Ga5InP6 (#25), [100], [010] shear strain component = +2.25% | HSE06@PBE (remark: doubtful: the k-points may have missed a band edge, or a crossing of bands) | theoretical band gap 2.1 eV